First-principles data

Formula & Space group & Case & Theory & tin isomer shift referenced to SnO$_2$ or CaSnO$_3$ [mm/s] & Quadrupole splitting ΔE$_Q$ of Sn [mm/s] & Electric field gradient (EFG) V$_{zz}$ at tin nuclei [×10²¹ V/m²] & (V$_{xx}$ − V$_{yy}$)/V$_{zz}$ at the Sn site \\
\hline
VSn$_2$ & I4/mcm & recoil-free γ-ray resonance absorption by tin-119 & r2SCAN meta-GGA & 2.17 & 1.57 & -18.9 & 0.20 \\